First-principles data

We ran r2SCAN on 193Ir Mössbauer spectroscopy of tetragonal BaIrSnGe₂ [I4mm] and found that its isomer shift (IS) at the Ir site relative to Ir metal is -0.16 mm/s.